crystal	space group	theory	remark	highest phonon wavenumber at q = 0 (without LO–TO splitting) [cm⁻¹]
BiSb$_{3}$Te$_{6}$	Cm, #8	r2SCAN+rVV10	without LO-TO splitting	167
GeSe$_{4}$Zn$_{2}$	I-42m, #121	r2SCAN	without LO-TO splitting	277
CrLaS$_{3}$	Pnma, #62	r2SCAN	without LO-TO splitting	372
C$_{12}$H$_{8}$CdN$_{2}$O$_{4}$S	P-42$_{1}$m, #113	r2SCAN+rVV10	has imaginary modes; without LO-TO splitting	3216
BaErCuS3	Cmcm	r2SCAN	without LO-TO splitting	324
F$_{5}$InZn	C2/c, #15	r2SCAN	without LO-TO splitting	596
Ag$_{2}$O$_{9}$P$_{3}$	P6$_{3}$/mcm, #193	r2SCAN	has imaginary modes; without LO-TO splitting	1163
BaLaMnSe$_{4}$	Cmcm, #63	r2SCAN+rVV10	has imaginary modes; without LO-TO splitting	290
GaLuO$_{3}$	P6$_{3}$cm, #185	r2SCAN	without LO-TO splitting	721
Ag$_{2}$B$_{2}$S$_{3}$Se	C2, #5	r2SCAN	without LO-TO splitting	656
AsAuS	Pca2$_{1}$, #29	r2SCAN+rVV10	without LO-TO splitting	361
CsNdS$_{2}$	P6$_{3}$/mmc, #194	r2SCAN+rVV10	without LO-TO splitting	280